DFT results

r2SCAN predicts that orthorhombic Ca₂Pd₂Ge₃ (Cmcm) has a V/N of 19.6 Å³/atom.
r2SCAN predicts that trigonal TlPdTeO₆ (P-31c) has a V/N of 13.1 Å³/atom.
r2SCAN predicts that tetragonal CaNiCuGe₂ (I-4m2) has a V/N of 16.8 Å³/atom.
r2SCAN gives tetragonal Ca₂Au₄ZnSn₃ (P-4m2) a V/N of 23.0 Å³/atom.